Computed values

We ran HISS on a nanosheet of Te2As2S (P-1, no. 2) (1L nanosheet) and found that its calculated band gap is 0.84 eV. When the (0001) surface of Pd3In (P63/mmc, no. 194) (9.1 Å thin film) is calculated with HSE06, the calculated band gap is 0.00 eV. When the (101) surface of RbSrCl2Br (P4/mbm, no. 127) (9.4 Å thin film) is calculated with rMS-RPBEl, the calculated band gap is 5.07 eV. We ran HISS on Sr2Ni2SbAsN (P1, no. 1) and found that its calculated band gap is 0.00 eV. We ran mBJ on RaBiSbO6 (C2, no. 5) and found that its calculated band gap is 2.90 eV. When Ta2Ni3 (P4/nmm, no. 129) is calculated with HSEsol, the calculated band gap is 0.00 eV. When Hf3ScZn2Al6 (R3m) is calculated with HSE06, the calculated band gap is 0.00 eV. We ran HSE06 on the (11-20) surface of Co3NiCu2 (P-6m2, no. 187) (3.7 Å thin film) and found that its calculated band gap is 0.00 eV. We ran PBEsol on the (100) surface of LuBiO4 (P21/c, no. 14) (7.6 Å thin film) and found that its calculated band gap is 0.59 eV. When the (001) surface of BaPt4B4 (I4/m, no. 87) (3.5 Å thin film) is calculated with r2SCAN+SOC, the calculated band gap is 0.00 eV. We ran r2SCAN+rVV10 on the (10-10) surface of NiCu5 (P-3m1, no. 164) (4.3 Å thin film) and found that its calculated band gap is 0.00 eV. We ran PBEsol on the (110) surface of MgWRh2 (P4/mmm, no. 123) (8.1 Å thin film) and found that its calculated band gap is 0.00 eV.